tetragonal Fe2GeS4 in I-42m was studied in r²SCAN, where its energy of formation equals -0.50 eV/atom.
rhombohedral Ba2HgO3 in R-3m was studied in GGA-PBEsol, where its elastic constant C13 equals 50.25 GPa, its elastic constant C33 equals 135.1 GPa, its elastic constant C44 equals 4.91 GPa, its Poisson's ratio (Hill average) equals 0.409, its longitudinal speed of sound in a polycrystal equals 3.465 km/s and its transverse speed of sound in a polycrystal equals 1.358 km/s.
Within PET-OMAD-S (machine-learned potential), monoclinic ordered SrMg1.5Cd0.5InSn in C2 is found to have an energy of formation of -0.40 eV/atom.
orthorhombic TiNb2C2 in Immm was studied in MACE-MPA-0 (machine-learned potential), where its shear modulus (Hill average) equals 107.5 GPa, its Young's modulus (Hill average) equals 271.5 GPa, its Poisson's ratio (Hill average) equals 0.263, its longitudinal speed of sound in a polycrystal equals 7.073 km/s, its transverse speed of sound in a polycrystal equals 4.011 km/s and its elastic Debye temperature equals 567.5 K.
SnB2TiO6 in R-3 (+1.6% biaxial strain in the (11-20) plane) was studied in r2SCAN+rVV10, where its volume equals 11.2 Å³/atom.
CdHgZn2Se4 in P-42m was studied in PBEsol+D3(BJ) (remark: doubtful: it includes the strain energy of another functional's geometry), where its energy of formation equals -0.43 eV/atom.
cubic AuRhCuZn in F-43m was studied in PET-OMat-S (machine-learned potential), where its bulk modulus equals 158 GPa.
VZr3Ti2N6 in P-3m1 was studied in PET-OMat-S (machine-learned potential), where its energy of formation equals -1.62 eV/atom.